Calculated properties

* LiSbSeS (#6): HSE06 (remark: doubtful: it includes the strain energy of another functional's geometry) ΔE$_{mix}$ vs. P21/m LiSbS$_2$ and P21/m LiSbSe$_2$ 7.839 meV atom⁻¹
* Li$_2$Sb$_2$Se$_3$S (#6): PW91 (remark: doubtful: the cell and its end members may not have kept one structure) ΔE$_{mix}$ vs. P21/m LiSbS$_2$ and P21/m LiSbSe$_2$ 10.04 meV atom⁻¹
* Li$_2$Sb$_2$SeS$_3$ (#6): PBE (remark: doubtful: the cell and its end members may not have kept one structure) ΔE$_{mix}$ vs. P21/m LiSbS$_2$ and P21/m LiSbSe$_2$ 7.191 meV atom⁻¹